First-principles data

We ran PBEsol on an As_i⁰ center in tetragonal In3PAs2 [I-4m2, tetragonal] (30-atom simulation cell, -1.5% equibiaxial strain parallel to (001)) (remark: doubtful: the moment doesn't fit the electron count, so bands are partly filled on this k-mesh) and found that its net spin moment of the cell is 0.750 μB and its largest spin moment on one atom is 0.147 μB.
We ran LDA on a Hg_Al center in alpha-CuAlCl4 (1 out of 4) and found that its net spin moment of the cell is 1 μB and its largest spin moment on one atom is 0.179 μB.
When a Ge_Ga center in orthorhombic BaLaGaO4 [P212121, orthorhombic] (1 out of 4) is calculated with PBE, the net spin moment of the cell is 0.999 μB and the largest spin moment on one atom is 0.224 μB.
When an Al_Zn center in schafarzikite-type ZnSb2O4 (1 out of 4) is calculated with PBE (remark: doubtful), the net spin moment of the cell is 0.158 μB and the largest spin moment on one atom is 0.003 μB.
We ran PBEsol on a C_N center (site 1 of 6) in monoclinic InGaAl4N6 [Cm, monoclinic] (1 out of 24) and found that its net spin moment of the cell is 1 μB and its largest spin moment on one atom is 0.325 μB.
We ran PBE on an As_Se center in trigonal ordered CdS0.5Se0.5 [P3m1, trigonal] (11.1% As doping, -2.4% biaxial strain in the (0001) plane) (remark: doubtful: the moment doesn't fit the electron count, so bands are partly filled on this k-mesh) and found that its net spin moment of the cell is 0.543 μB and its largest spin moment on one atom is 0.116 μB.
When Ga substituting for Ge in Sn3Ge2SiN8 [Imm2] (1 in 4) is calculated with PBEsol (remark: doubtful), the net spin moment of the cell is 0.331 μB and the largest spin moment on one atom is 0.068 μB.
When a V_Mn⁰ center in cubic HgMnO3 [Pm-3m, cubic] (supercell of 40 atoms) is calculated with HSE06, the net spin moment of the cell is 19.72 μB and the largest spin moment on one atom is 2.512 μB.